Calculated properties

formula, symmetry, theory, ΔHf [eV per atom], experimental value
tetragonal silver iodide, -, r²SCAN+rVV10, -0.27, AgI (phase not stated): formation enthalpy -61.8 kJ/mol (298 K)
LaGeI, R-3m, vdW-DF-cx, -1.16, -
FeCo2Ni3P3, Amm2, r²SCAN, -0.46, -
C40 NbSi2, P6222, r²SCAN, -0.54, formation enthalpy -138.2 kJ/mol
KNi12B6, "R-3m, #166", r²SCAN, -0.23, -
TaSi2 (tantalum disilicide), "I4/mmm, #139", GGA-PBE, -0.41, "TaSi2 (hexagonal, P6222): formation enthalpy -28.5 kcal/mol, or -0.412 eV/atom (298 K)"
KAg3S2, "R-3m, #166", r²SCAN, -0.50, -
KLiWO4 (lithium potassium tungstate), "P63, #173", r²SCAN, -2.39, -
Cs2Ag3TeBr3, "P21, #4", r²SCAN+rVV10, -1.02, -
As2O5 (arsenic(V) oxide), "C2/c, #15", r²SCAN, -1.13, As2O5 (P212121): formation enthalpy -221.1 kcal/mol (298 K)
CaSc4Ga5, Cmcm, GGA-PBE, -0.56, -
cryolite-type Na3ScCl6, -, HSE, -2.10, -
Li8HgCd3Cl16, Pm, r²SCAN+rVV10, -1.73, -
TbAl2C2H, R-3m, r²SCAN, -0.42, -
Hf5Pt19, "P-62m, #189", r²SCAN, -0.92, -
Ca3Mg4Si4, "Immm, #71", r²SCAN, -0.43, -